Calculated properties

[harmonic transition-state theory on r²SCAN+rVV10//rev-vdW-DF2] reaction Ru(CH2CHCH2)2(cod)* → Ru(CH2CHCH2)(CH2CHCH)(cod)* + H* on Ru(0001) precovered with 7.5 O per nm², 1.59 nm² cell, cod: 1,5-cyclooctadiene (remark: the same calculation in rev-vdW-DF2 missed its lab check on clean surfaces' barriers; any barrier to entering the layer is left out; may be too fast, as any rise to the separated fragments isn't counted): log10 of the reaction probability per collision from the gas (300 °C, if the layer doesn't block it) = 0.0
[harmonic transition-state theory on r²SCAN+rVV10//rev-vdW-DF2] reaction Ir(EtCp)(chd)* → Ir(EtCp)* + chd* on Ir(211) precovered with 7.7 CO per nm², 1.82 nm² cell, chd: 1,3-cyclohexadiene (remark: the same calculation in rev-vdW-DF2 missed its lab check on clean surfaces' barriers; the barrier may be far too high, as the path may not begin at the reactant's lowest pose; the saddle has no imaginary mode on a rigid slab; may be too fast, as any rise to the separated fragments isn't counted): log10 of the reaction probability per collision from the gas (300 °C, if the layer doesn't block it) = 0.0